We ran rev-vdW-DF2 on CH2CCH2(ads) → CH2CCH(ads) + H(ads) on IrAl(110) with mixed Al/Ir termination (remark: this method missed its lab check) and found that its activation barrier from the adsorbed reactant is 0.58 eV and its energy of the transition state relative to the gas-phase reactant is -1.22 eV.

We ran rev-vdW-DF2 on one As dopant at a first-layer Pt lattice site of the Pt(111) slab (remark: this method missed its lab check on pure metals) and found that its substitution energy (As taken from gaseous AsH3 minus 3/2 H2, Pt returned to solid Pt) is -1.72 eV and its segregation energy (from the like site 4.6 Å deep, negative if this site is favored) is -0.81 eV.

We ran ωB97M-V//ωB97X-D3(BJ) on SnCl3(NC4H8)⁻(g) → SnCl2(NC4H8)⁻(g) + Cl(g) (ligand: pyrrolidino) (remark: not checked against measurements) and found that its dissociation energy at 0 K is 2.16 eV.

When an In atom (bonded to 6 O; 2.96 Å from the defect) at an O vacancy holding two H (charge +2; as one H on metal and a hydroxyl; the missing O was bonded to 2 In, 1 Ga and 1 Zn; nearest metals In at 2.0 Å, Zn at 2.1 Å, Ga at 2.3 Å, In at 2.8 Å and Zn at 3.2 Å) in amorphous InGaZnO4 is calculated with LAK on r2SCAN geometries (remark: such values missed their lab check, which had only other elements; a learned potential made the glass), the quadrupole coupling C_Q of ¹¹⁵In is -141 MHz.

We ran r2SCAN with a full core hole on an O atom (of a hydroxyl; neighbours In at 2.22 Å (which has 6 O), In at 2.28 Å (5 O), In at 2.30 Å (5 O); H at 1.007 Å; 1.01 Å from the defect) at interstitial H (charge +1; as a hydroxyl; nearest metals In at 2.7 Å, Ga at 2.7 Å, In at 2.7 Å, In at 2.8 Å and In at 2.9 Å) in a-InGaZnO (In:Ga:Zn = 4:1:1) (remark: such values missed their lab check; a learned potential made the glass) and found that its shift of the onset of the O K-edge absorption (relative to the same atom without the defect) is 1.91 eV and its shift of the centroid of the O K-edge absorption (relative to the same atom without the defect) is 1.00 eV.

When *MoO2Cl2 + *Si → *MoO2Cl + *SiCl on Mo(111) is calculated with harmonic transition-state theory on rev-vdW-DF2 (remark: this method missed its lab check on barriers), the log10 of the forward rate constant in s⁻¹ (200 °C, per site at unit coverages) is 6.9, the log10 of the forward rate constant in s⁻¹ (300 °C, per site at unit coverages) is 8.2 and the log10 of the forward rate constant in s⁻¹ (400 °C, per site at unit coverages) is 9.2.

When the reaction CF3CO* → CF3* + CO* on Rh(111) precovered with 4.0 N per nm² (1.01 nm² cell) is calculated with r2SCAN+rVV10//rev-vdW-DF2 (remark: not checked against measurements; the slab's lower magnetic state isn't used), the reaction energy (each species adsorbed separately) is -0.88 eV.

When O substituting for N in a stack of orthorhombic Hf0.5Zr0.5O2 sandwiched between TiN(111) electrodes (electrode site coordinated to 6 Ti, 1.2 Å in from interface 1, density per area 6.3×10¹³ cm⁻²) is calculated with r²SCAN (remark: one site in one model; not checked against measurements), the formation energy at the electrode's Fermi level (against O2 molecules and N2 molecules) is -1.33 eV.

When the elementary step SiHCl2* + * → SiCl2* + H* on tetragonal WSi2(112) with Si termination is calculated with rev-vdW-DF2, the Si-H distance in the transition state (breaking bond) is 1.64 Å, the magnitude of the transition state's imaginary frequency (rigid slab) is 49 cm-1, the net Bader charge on the adsorbate in the transition state is -0.34 e and the zero-point correction to the forward barrier is -0.06 eV.

We ran LAK on r2SCAN geometries on an O atom (neighbours Ga at 1.82 Å (which has 3 O), Zn at 1.91 Å (4 O), Zn at 1.92 Å (4 O); 2.76 Å from the defect) at an O vacancy (charge +1; the missing O was bonded to 2 Ga and 1 Zn; nearest metals Ga at 1.8 Å, Ga at 2.0 Å, Zn at 2.6 Å, Zn at 3.0 Å and Zn at 3.4 Å) in amorphous Ga-Zn oxide (Ga:Zn = 1:5) (remark: a learned potential made the glass; this form is never the stable one in HSE06) and found that its net s spin on the atom (in its PAW sphere) is 0.007 electrons and its net p spin on the atom (in its PAW sphere) is 0.073 electrons.

We ran r2SCAN+rVV10 on the band of the antisymmetric Si-H stretch of SiH3 bonded to Ge (4 modes per cell) at the reacting site after the step Si2H6(g) → SiH3* + SiH3* (at the two atoms of one dimer (bare Ge and bare Ge)) on otherwise H-covered Si(001)-2×1 (2.4 nm² cell) (remark: the product may have lower forms) and found that its harmonic wavenumber of the band's lowest mode is 2214 cm-1 and its harmonic wavenumber of the band's highest mode is 2221 cm-1.

When one Ne atom in PSG with a cation fraction P/(P + Si) of 1/9 (model Si32P4O74) is calculated with r2SCAN+rVV10 (remark: not checked against measurements; the glass is a bond-switching model), the solution energy at the lowest site (from the free gas, negative if bound, median over 5 cells) is -0.16 eV and the solution energy at the lowest site with zero-point energy (from the free gas, negative if bound, median over 5 cells) is -0.15 eV.

When the reaction Ru(C2H5)Cp(CO)2(g) + 16 O3(g) → Ru(s) + 9 CO2(g) + 5 H2(g) + 16 O2(g) is calculated with rev-vdW-DF2 (remark: this method missed its lab check, putting depositions too far uphill), the electronic reaction energy is -53.15 eV, the reaction free energy with each gas at 1 bar (200 °C) is -61.96 eV, the reaction free energy with each gas at 1 bar (300 °C) is -63.68 eV and the reaction free energy with each gas at 1 bar (400 °C) is -65.37 eV.

We ran r²SCAN on an O atom (bonded to 2 In and 1 Zn; 3.17 Å from the defect) at an O vacancy (charge +2; the missing O was bonded to 2 In and 2 Zn; nearest metals Zn at 2.5 Å, Zn at 2.5 Å, In at 2.5 Å, In at 3.0 Å and Zn at 3.1 Å) in a-InGaZnO (In:Ga:Zn = 2:1:3) (remark: such values missed their lab check; a learned potential made the glass) and found that its quadrupole coupling C_Q of ¹⁷O is -5.25 MHz and its field-gradient asymmetry η is 0.43.

We ran scalar-relativistic r2SCAN on an isolated neutral N–Lu atom pair (lowest electronic state located, positive if the negative end points away from Lu) and found that its dipole moment (0.2 Å apart) is 0.67 D, its dipole moment (0.25 Å apart) is 0.79 D, its dipole moment (0.3 Å apart) is 0.81 D, its dipole moment (0.35 Å apart) is 0.44 D, its dipole moment (0.4 Å apart) is -0.26 D and its dipole moment (0.45 Å apart) is -0.70 D.

When the gas-phase dissociative ionization e⁻ + TeMe → Te + CH3⁺ + 2 e⁻ is calculated with r2SCAN-D4//ωB97X-D3(BJ) (remark: not checked against measurements), the thermochemical threshold energy at 0 K is 12.29 eV.

We ran B2GP-PLYP-D3(BJ)//ωB97X-D3(BJ) on gaseous CrI3 (name: chromium triiodide) (remark: not checked against measurements; includes a large, rough spin-orbit shift; spin-contaminated) and found that its vertical ionization energy is 9.01 eV.

When a surface Ta atom (bonded to 5 N, and to Si of the adsorbate; 0.6 Å below the adsorbate-free surface's top heavy atom) beside reacted SiMe3Cl (split into C3H9Si (on Ta) and Cl (on Ta)) on bare cubic TaN(100), distorted (coverage 0.65 per nm²) is calculated with r2SCAN+rVV10 (remark: the thin slab distorts; the surface is metastable, as it has a lower form; other products may be lower), the shortest bond length Ta-N is 2.15 Å, the longest bond length Ta-N is 2.32 Å and the bond length Ta-Si (to the adsorbate) is 2.64 Å.

When a Zn atom (bonded to 5 O; 2.65 Å from the defect) at an O vacancy holding one H (charge -1; as H on metal; the missing O was bonded to 1 Ga and 3 Zn; nearest metals Ga at 1.5 Å, Zn at 1.7 Å, Zn at 1.8 Å, Zn at 2.0 Å and Ga at 3.3 Å) in amorphous Ga-Zn-O with Ga:Zn = 1:1 is calculated with r²SCAN (remark: not checked against measurements; a learned potential made the glass; metals trap two of the electrons, and in HSE06 such forms are almost never as stable as charge +1; without the cell's charged background, about 0.2 eV higher per unit of positive charge; with the core hole its sign may differ), the initial-state Zn 1s binding-energy shift (relative to its element's mean in the defect-free film) is -0.43 eV and the initial-state Zn 1s binding-energy shift (relative to the same atom without the defect) is 0.18 eV.

When the reaction PhSH → SPh* + H* (by S-H scission, opening one of the surface's Si-O bonds; PhSH = benzenethiol) on methylated amorphous SiO2 with 2.8 Si-CH3/nm² and 1.4 OH/nm² (model of SiOCH) (1.45 nm² supercell, gas pressure 10 Pa) is calculated with transition-state theory on HSE06-D3(BJ)//r2SCAN+rVV10 (remark: r2SCAN+rVV10 missed its lab check on sticking probabilities; one patch of a glass that a learned potential made; the saddle may be that of another motion; the slab may have a lower form; with estimated vibrations), the log10 of the rate constant of the reaction from the adsorbed state in s⁻¹ (250 °C) is -10.0.

We ran PBEsol (partly with r2SCAN force constants) + T-matrix and Boltzmann transport on a substitutional germanium impurity at the aluminum site (GeAl) in zinc blende aluminum monophosphide (space group F-43m) (BTE-RTA, T = 300 K, q = +1, n_def = 1e20 cm⁻³, carrier-phonon scattering not included) (remark: the same calculation in r2SCAN missed its lab check on dopants that give free carriers; the defect's scattering is probably a little low) and found that its phonon frequency (below which 50% of the heat is carried) is 2.3 THz and its phonon mean free path (below which 50% of the heat is carried) is 230 nm.

When the gas-phase dissociation Fe(CO)4(NCMe) → Fe(CO)3(NCMe) + CO (NCMe: acetonitrile) is calculated with ωB97M-V//ωB97X-D3(BJ) (remark: not checked against measurements; the double hybrid and the other functionals disagree), the bond dissociation energy at 0 K is 0.95 eV.

When the reaction [C4H7O]* + Mo(NtBu)2(NMe2)2 → NMe2* + [C4H7O]Mo(NtBu)2(NMe2)* (Mo(NtBu)2(NMe2)2 = bis(tert-butylimido)bis(dimethylamido)molybdenum) at a full inhibitor layer of butanal (bound by butanal → C4H7O* + ½ H2; 5.6 per nm²), less one molecule per cell, on clean TiN(100) (1.78 nm² supercell, gas pressure 10 Pa) is calculated with transition-state theory on optB88-vdW//r2SCAN+rVV10 (remark: not checked against measurements; an unconfirmed saddle; with estimated vibrations), the Arrhenius activation energy of the reaction from the adsorbed state (250 °C) is 2.25 eV, the log10 of the rate constant of the reaction from the adsorbed state in s⁻¹ (250 °C) is -13.1 and the log10 of the reaction probability per collision (250 °C) is -23.5.

When MeOH adsorbed on AlN(0001), with NH2 on three in four of the top Al atoms and NH3 on the rest (molecularly adsorbed at 1.00 per nm²) is calculated with rev-vdW-DF2//r2SCAN+rVV10 (remark: not checked against measurements; the slab has an unscreened polarization field), the adsorption energy (negative if bound) is -0.38 eV.

We ran ωB97M-V//ωB97X-D3(BJ) on the gas-phase dissociative electron attachment e⁻ + n-C3F7 → C3F6 + F⁻ (parent molecule: heptafluoropropyl radical) (remark: not checked against measurements) and found that its thermochemical threshold energy at 0 K is -0.83 eV.

When an ordered monolayer of the thiol C4H10S (R-SH → RS* + H*, R = butyl, H* on a surface anion) on bare wurtzite ZnO(10-10) (3.98 molecules/nm², 2 per cell) is calculated with rev-vdW-DF2 (remark: this kind of calculation missed its lab check), the monolayer thickness (from the uncoated surface's top atom to the molecules', not counting H) is 5.7 Å.

We ran rev-vdW-DF2 on SiF3I(ads) on the mixed Mo–Si termination of tetragonal MoSi2(110) (remark: this method missed its lab check on binding energies) and found that its harmonic free energy of adsorption at 10 Pa (200 °C) is 0.43 eV, its harmonic free energy of adsorption at 10 Pa (300 °C) is 0.67 eV and its harmonic free energy of adsorption at 10 Pa (400 °C) is 0.91 eV.

When the gas-phase dissociative ionization e⁻ + Mn(MeCp)(CO)2 → Mn(CO)2 + MeCp⁺ + 2 e⁻ is calculated with PBE0-D3(BJ)//ωB97X-D3(BJ) (remark: not checked against measurements; a ground state's spin is unsure), the thermochemical threshold energy at 0 K is 11.21 eV.

We ran ωB97M-V//ωB97X-D3(BJ) on the gas-phase dissociative electron attachment e⁻ + iPrNH2 → CH3CHNH2⁻ + CH3 (parent molecule: isopropylamine) (remark: not checked against measurements) and found that its thermochemical threshold energy at 0 K is 3.98 eV.

When lanthanum-doped tetragonal Hf0.5Zr0.5O2 (space group P42/nmc) with La on 6.25% of its cation sites and compensating vacancies on 1.56% of its O sites (in-plane cell vectors of the polar phase's (111) plane scaled by -3% biaxial strain, own orientation of lowest energy, one special quasi-random Hf15Zr15La2O63 cell) is calculated with r2SCAN+rVV10 (remark: this method missed its lab check; the tetragonal cell is distorted, and is tetragonal only on average; functionals disagree widely), the mean static permittivity (at fixed strain) is 131.6, the static permittivity normal to the film (at fixed strain, with its fourfold axis at about 55° to the film's normal) is 231.4, the lowest principal static permittivity (at fixed strain) is 18.6, the middle principal static permittivity (at fixed strain) is 35.9 and the highest principal static permittivity (at fixed strain) is 340.4.

When Ge at the Σ3 (111)[1-10] symmetric tilt grain boundary in fcc Cu (one solute atom per 0.66 nm²) is calculated with RPBE (remark: the same calculation in r2SCAN missed its lab check), the segregation energy from a substitutional site in bulk Cu (negative if bound) (most stable site) is 0.00 eV.

When a single gas-phase pair of neutral Ru atoms (lowest state found, E(AB) − E(A) − E(B)) is calculated with scalar-relativistic PBE0 (remark: not checked against measurements), the interaction energy (0.7 Å apart) is 927.9 eV, the interaction energy (0.8 Å apart) is 535.7 eV, the interaction energy (0.9 Å apart) is 310.7 eV, the interaction energy (1 Å apart) is 183.4 eV, the interaction energy (1.1 Å apart) is 108.7 eV and the interaction energy (1.2 Å apart) is 63.67 eV.